DFT results

low-density amorphous structure of InGaZnO4 at 4.75 grams per cubic centimetre, O atom (bonded to 1 In, 1 Ga and 1 Zn; 3.44 Å from the defect) at interstitial H (charge +1; as a hydroxyl; nearest metals Ga at 2.4 Å, In at 2.7 Å, Zn at 2.9 Å, In at 2.9 Å and Zn at 3.2 Å) by LAK on r2SCAN geometries (remark: such values missed their lab check; a learned potential made the glass) => oxygen-17 quadrupolar coupling C_Q 5.25 MHz